Simulation summary

Crystal & Space group & System & Method & Remark & Work function [eV] & measured \\
\hline
Al$_4$NiLaGe$_2$ & R-3m & (10-10) face, 5.9 Å thick film & r²SCAN & - & 4.08 & - \\
YSc8 & I4/mmm & (110) surface, 6.9 Å film & HSE06 & - & 2.83 & - \\
3C-metallic silver & - & (311) face, 4.9 Å thick film & HSE06 & - & 4.11 & Ag (Fm-3m): work function = 4.3 eV (approximate) \\
Al$_2$GaV$_5$ & I4/mmm & (100) face, 5.5 Å thick film & LDA & - & 4.68 & - \\
TaPtS2Se2 & Cm & sheet, 3 layers & BEEF-vdW & doubtful & 5.09 & - \\
Pd$_5$Hf$_3$ & P4/mmm & (110) face, 9.6 Å thick film & r²SCAN+D3(BJ)-ATM & - & 4.21 & - \\
Al$_2$ZnAu$_2$ & Pmmn & (100) face, 10.7 Å thick film & optB88-vdW & - & 4.87 & - \\
AlGaAu$_2$Ca & - & film with its surfaces parallel to the (100) planes, ≈8 Å thick, Al → Zn substitution at the outermost Al sites & HSEsol+SOC & - & 3.80 & - \\
Zn$_3$Cu$_2$Au$_4$ & - & film with its surfaces parallel to the (001) planes, approximately 12 Å thick, indexed in the ordered unit cell, with Cd on the outermost Au sites & HSE06 & - & 4.06 & - \\
SnGeTe$_3$ & - & two-dimensional structure & HSE06 & - & 5.10 & - \\
YHfSb & - & (100) film, about 8 Å thick (on the ordered crystal's own axes), with Sc for the outermost Y & HSE06 & - & 3.96 & - \\
Sr2Au & Pnnm & (001) surface, 11.2 Å film & r²SCAN & - & 2.69 & - \\
GaSc$_3$ & P6$_3$/mmc & (10-10) face, 10.7 Å thick film & HSE06 & - & 3.25 & - \\
tetragonal Ce1 Ge2 Ir2 & P4/nmm & (1 0 0) facet, film 8.4 angstroms in thickness & SOGGA & - & 4.24 & - \\
GaRhRuZr & F-43m & (110) face, 8.8 Å thick film & rev-vdW-DF2 & - & 4.43 & - \\
SnPb$_3$Se$_4$ & C2/m & (010) face, 6.4 Å thick film & r²SCAN & - & 3.86 & - \\
Ru$_2$MnTa$_3$ & - & film with its surfaces parallel to the (110) planes, ≈9 Å thick, Mn → Ti substitution at the outermost Mn sites & r²SCAN & - & 4.46 & - \\
BaPdAg2Ga4 & R-3m & (10-10) surface, 6.3 Å film & HSE06 & - & 3.65 & - \\
Mg4AgGa5 & P4/mmm & (110) surface, 4.2 Å film & r²SCAN+SOC & - & 3.70 & - \\
Co$_6$Fe$_5$Si & Immm & (001) face, 17.7 Å thick film & HSE06 & - & 4.74 & - \\
GaPtCoMn & - & film with its surfaces parallel to the (110) planes, thickness t ≈ 8 Å & r²SCAN & - & 4.73 & - \\
YNiGe2 & Cmcm & (100) surface, 8.1 Å film & HSE03 & - & 4.03 & - \\
LaNiSi2 & - & (11-20) film, about 8 Å thick (on the ordered crystal's own axes), with Nd for the outermost La & PBEsol & - & 3.81 & - \\
AgP$_2$F$_{12}$ & P-1 & two-dimensional structure, layer count 2 & r²SCAN+D3(BJ) & - & 9.83 & - \\